formula & space group & case & functional & remark & result & expt. \\
\hline
anti-Ruddlesden-Popper OSb$_{2}$Sr$_{4}$ & I4/mmm, tetragonal & - & DFT-PBEsol & - & volume 29.8 Å³/atom & - \\
W2SSe3 & - & sheet & HSE06@PBE & doubtful & ionization energy 5.22 eV & - \\
CdS$_{3}$TeZn$_{3}$ & P3m1, trigonal & - & Stillinger-Weber (force field) & - & lowest optical phonon at the zone centre (negative if imaginary) 53.10 cm⁻¹ & - \\
t-hafnium dioxide & - & +2% biaxial (001) strain at constant perpendicular cell length & HSE06@PBE & - & theoretical smallest direct gap 6.309 eV & unstrained HfO2 (phase not stated): smallest direct gap = 5.9 eV \\